Simulation summary

Within r²SCAN+D3(BJ)-ATM, CFO3RbSr [P-6m2, no. 187] (remark: without LO-TO splitting) is found to have a highest-frequency Γ mode without LO–TO splitting of 1448 1/cm.